Simulation summary

* SiH2CH3 on a C54 TiSi2(131) surface terminated by both Si and Ti atoms (indexed with a < b < c): rev-vdW-DF2 nearest-neighbor distance from adsorbate Si to surface Si 2.49 angstrom, shortest Si-Ti distance (adsorbate Si, surface Ti) 2.77 angstrom, shortest H-Ti distance (adsorbate H, surface Ti) 1.90 angstrom, length of the C–H bond in the adsorbed state 1.10 angstrom, length of the C–Si bond in the adsorbed state 1.90 angstrom, largest Si-H bond length inside the adsorbate 1.69 angstrom
* rupture of the Si–N linkage upon OH⁻ attack on Si(OH)3–NHSiF3 (a molecular model of silicon nitride) in aqueous media, 3 additional explicit water molecules, 1 M etchant, associative mechanism: r2SCAN-D4/SMD//B3LYP-D4 (remark: this method missed its lab check; no saddle was found, so a constrained structure stands in for it) ΔG of TS2 vs. separated reactants (Si–N cleavage, 25 °C) 34.7 kJ/mol
* interstitial H in amorphous In-Ge oxide (In:Ge = 5:1), 155-atom sample no. 5, Fermi level at the conduction band minimum, against ½H2: HSE (remark: a learned potential made the glass; not checked against measurements) E_f at the most stable site (q = +1) -1.46 eV, formation energy E_f at the most favorable site for charge -1, with the -1 state restricted to the hydride 0.92 eV
* hydroxylated α-cristobalite SiO2(101) (single silanols, 4.9 OH/nm²), band of the antisymmetric C-H stretch of CH2 bonded to C and Ru (2 modes per cell) at the reacting site after the step O-H* + Ru(EtCp)(dmpd) → O-Ru(dmpd)* + EtCpH (dmpd = 2,4-dimethylpentadienyl), cell area 1.6 nm²: GGA-PBEsol (remark: not checked against measurements; the product may have lower forms) surface-normal component of the infrared intensity per cell 2.7 km/mol
* Ni(111) (clean surface), ordered monolayer of the thiol C11H25NS (R-SH → RS* + ½ H2, R = 11-aminoundecyl), 3.85 molecules/nm², 1 per cell: rev-vdW-DF2 (remark: this kind of calculation missed its lab check; such changes were mostly too negative) work function shift ΔΦ on coating -2.41 eV
* amorphous In-Zn-O with In:Zn = 1:2, O atom (bonded to 2 In and 2 Zn; 2.90 Å from the defect) at an O vacancy with two H 4.1 and 4.2 Å away (charge 0; as two H on metals; the missing O was bonded to 4 In; the metals nearest to the vacant site are In at 2.3 Å, In at 2.6 Å, In at 2.6 Å, In at 2.8 Å and Zn at 3.0 Å): r²SCAN (remark: not checked against measurements; a learned potential made the glass; with the core hole its sign may differ) O 1s BE shift (initial state only) vs. mean O BE of the defect-free film 0.21 eV, defect-induced initial-state shift in the O 1s binding energy of the same atom -0.04 eV
* zinc-blende carborundum, cobalt substitutional on silicon (Co_Si), 3C polytype, charge -2, spin 3/2, about Td symmetry, nucleus: C with 4 Si at 1.88 to 1.89 Å, 5.66 Å from the atom with the most spin, mean of 4 alike: r2SCAN on HSE06 geometries (remark: in a test radical the isotropic part was over 25% off the all-electron value) isotropic ¹³C hyperfine coupling constant 0.97 MHz, dipolar ¹³C hyperfine coupling constant T (A∥ = a_iso + 2T) 0.08 MHz
* interstitial H near the interface of SiO2 on Si0.75Ge0.25(110) strained to Si, 9.5 Å deep in Si0.75Ge0.25 from interface 2, bonded to 2 Si in the +1 charge state and to 1 Si in the -1 state: HISS (remark: one site in one model; the same calculation in HSE06 missed its lab check) effective U for charge state 0 -0.50 eV
* Si(100)-p(2×2), bare, with buckled dimers, reaction AlMe2* → AlMe* + Me* (further dissociation; following AlMe3 → AlMe2* + Me*; the grafted Al is bonded to two Si of the surface), 1.18 nm² supercell: r2SCAN+rVV10 (remark: not checked against measurements) energy change of the reaction -0.82 eV, reaction energy (to the product, at the best site found) -1.24 eV
* α-gallium mononitride, defect pair of a sulfur substitutional on nitrogen and a lithium substitutional on gallium (S_N–Li_Ga), net spin moment: 1 μB for charge 0, 0 μB for charge -1: HISS (remark: such values missed their lab check) 0 K emission peak width (FWHM) for capture of a CBM electron by the 0 charge state 0.48 eV
* a free-standing (-201) film of 6 cation layers cut from θ (C2/m) Al2O3, indexed on a 11.8 × 2.9 × 5.6 Å cell, 2×1 cell, with 2 H2O taken up on each face per 41 Å² cell: r2SCAN+rVV10 (remark: not checked against measurements) E_rel (refs. bulk R-3c α phase and free H2O, 0 K) 83.8 meV per cation, energy of the parent polymorph referenced to bulk α (corundum, R-3c) 76.9 meV per cation
* AlN (wurtzite), Y content 8.33% of cation sites, (0001) film with εxx = εyy = +1% in the film plane, one Al44Y4N48 SQS supercell, all dipoles reversed together via the layered hexagonal structure: DFT-LDA (remark: not checked against measurements) polarization reversal barrier 302.0 meV per formula unit, energy difference between the reversed and initial states at fixed dopant positions 0.4 meV per formula unit
* oxygen vacancy (V_O) close to the interface between amorphous La2O3 and amorphous SiO2, z = 4.0 Å into a-La2O3 (z = 0 at interface 2), bonding neighbors: 4 La: HSE (remark: one site in one model; this method missed its lab check) isotropic La-139 hyperfine coupling constant of the atom with the largest spin density, charge state -2 124.5 MHz
* fluorosilicate glass (SiOF) with 7% F (modelled as Si36F8O68), reaction Si-O + HBr → Si-Br + H-O of one molecule with one Si-O bond, at one 1.62 Å bond picked for a low transition state, with the attacked Si bonded to 1 F and 3 O, and the leaving O to 2 Si at an angle of 122° to the bond: transition-state theory on r2SCAN+rVV10 (remark: not checked against measurements; the glass is a bond-switching model; rough, as the saddle's unstable mode wasn't resolved; the attacked bond doesn't fully break; no tunnelling or back reaction) log10(A/s⁻¹) at 25 °C (ZPE term included in A) 11.6, log₁₀ k (k in s⁻¹, from the reactant complex, 400 °C) 4.6, lg r at 400 °C (reaction frequency r per bond in s⁻¹, gas uptake equilibrated at 1 bar) -2.8, log10(A/s⁻¹) at 400 °C (ZPE term included in A) 11.5, log₁₀ k (k in s⁻¹, from the reactant complex, 900 °C) 7.5, lg r at 900 °C (reaction frequency r per bond in s⁻¹, gas uptake equilibrated at 1 bar) 0.6
* hydroxyl-covered MgO(111) bearing 13.1 bridge-bonded OH per nm², Ga atom (bonded to 3 C, and to O of the surface) of intact adsorbed GaMe3, coverage = 1.09/nm2: r2SCAN ΔSCF on r2SCAN+rVV10 geometries (remark: its lab check passed, but had no case like this; its calibration, in a metal, may not carry over) binding energy Eb of the gallium 2p3/2 level with respect to the vacuum level of the surface without adsorbates (calibrated to one measured line) 1119.64 eV
* hydroxylated anatase TiO2(001), with 4.7 terminal OH per nm², O atom (in Cl2HOTi; bonded to H and Ti, and to Ti of the surface) of the adsorbed product of the step O-TiCl3* + H2O → O-TiCl2(OH)* + HCl (earlier: TiCl4 binds at O-H and loses Cl as HCl), coverage 0.78 per nm²: r2SCAN+rVV10 (remark: the real surface's full reconstruction is left out; the product may have lower forms) height relative to the topmost heavy atom of the surface before adsorption 0.4 angstrom
* Ru(0001) with hcp-site O at one-quarter-monolayer coverage in a (2×2) arrangement, band of the scissor of CH2 bonded to C and Ru (one mode per cell) at the reacting site after the step Pt(MeCp)Me3 → C9H15Pt* + H* (Pt(MeCp)Me3 dissociates at a C-H bond of the ring's methyl), cell area 1.0 nm²: r2SCAN+rVV10 (remark: such values missed their lab check in r2SCAN+rVV10; the product may have lower forms) harm. freq. 1401 cm⁻¹, harmonic wavenumber after deuteration (H → D) 1032 cm⁻¹
* amorphous Si2N2O terminated with 1.7 NH2, 3.4 OH and 3.4 NH groups per nm², etch step (*N)(*O)2Si(NH2) + HF(g) + H2O(g) → (*N)(*O)SiF(NH2) + *OH + H2O(g) (HF breaking the Si-O back bond, with H2O as the proton's relay), 1.18 nm² slab cell, reaction at the Si with starting bonds of 1.63 and 1.64 Å to O and 1.71 and 1.72 Å to N, of which the 1.63 Å one is cleaved: r2SCAN+rVV10 (remark: not checked against measurements; one patch of a glass that a learned potential made; one site of one small amorphous model; the surface is metastable, as it has a lower form) E_coads (both molecules before reaction, negative when bound) -1.72 eV, ΔE_rxn (separated reactants → separated products, best site found) -0.65 eV
* a-InGaZnO (In:Ga:Zn = 1:2:1), O atom (neighbours Ga at 1.84 Å (which has 5 O), Ga at 1.86 Å (4 O), In at 2.15 Å (5 O)), undefected host, quenched structure no. 6, broadening width 1 eV, energies corrected to reproduce the experimental peak in ZnO: r2SCAN with a full core hole (remark: not checked against measurements; a learned potential made the glass) oxygen K-edge photoabsorption cross section at peak 1 of 3 0.90 Mb, O K-edge XAS intensity at the top of peak 2 of 3 (as a cross section) 1.13 Mb, photoabsorption cross-section σ at the 3rd of 3 O K-edge peaks 0.32 Mb
* a-InGaZnO (In:Ga:Zn = 1:1:2), In atom (bonded to 5 O; to 6 O without the defect; 3.17 Å from the defect) at interstitial H (charge -1; as H on metal; nearest metals Ga at 1.7 Å, Zn at 2.2 Å, In at 2.2 Å, Zn at 2.8 Å and In at 3.1 Å): r²SCAN (remark: not checked against measurements; a learned potential made the glass; usually not the lowest form at this charge; without the cell's charged background, about 0.2 eV higher per unit of positive charge; with the core hole its sign may differ) In 1s BE shift (initial state only) vs. mean In BE of the defect-free film 0.11 eV, defect-induced initial-state shift in the In 1s binding energy of the same atom 0.21 eV
* N2O(ads) on Si0.5Ge0.5(100)-(2×1)-Cl, with two Cl per dimer, one on each atom, coverage 0.82 per nm², reacted: split into N2 (unbound) and O (on Si), 1 N-O bond opened: rev-vdW-DF2//r2SCAN+rVV10 (remark: not checked against measurements; one random arrangement of the alloy; other products may be lower) reactive adsorption energy from the gas (negative if exothermic) -3.88 eV
* monoclinic HfO2 (P21/c), vanadium (V, which isn't a vacancy) on Hf's site, charge 0, spin 1/2, about C1 symmetry, nucleus: Hf with 7 O at 2.03 to 2.26 Å, 3.19 Å from the atom with the most spin: HSE integrated spin magnetization in the atom's Voronoi volume 0.001 electrons, d-orbital spin population in the atom's PAW sphere 0.001 electrons
* adsorbate-free Mo (110) facet, surface Mo atom (bonded to 10 Mo, and to N of the adsorbate; 0.2 Å above the adsorbate-free surface's top heavy atom; one of 3 alike) beside intact adsorbed Hf(NEtMe)4, coverage = 0.65/nm2: r2SCAN+rVV10 Mo-Mo bond length (min) 2.72 angstrom, longest Mo–Mo bond length 3.20 angstrom, d(Mo–N_ads) 2.35 angstrom
* amorphous Hf2Si2O5N2, reaction Si-O + HCl → Si-Cl + H-O of one molecule with one Si-O bond, at one 1.6 Å bond picked for a low transition state and for a low product, with the attacked Si bonded to 3 O and 1 N, and the leaving O to 1 Si and 1 Hf at an angle of 137° to the bond: r2SCAN on r2SCAN+rVV10 geometries (remark: barely checked against measurements; a learned potential made the glass; probably about 0.2 eV too low, to judge by coupled cluster on molecules; the search is unsure in glasses with a metal; includes the molecule's move from another atom, where it may react more easily; the attacked bond doesn't fully break; a higher saddle may lie on the way) activation barrier ΔE‡ referenced to the molecule's most stable precursor state at the bond 0.39 eV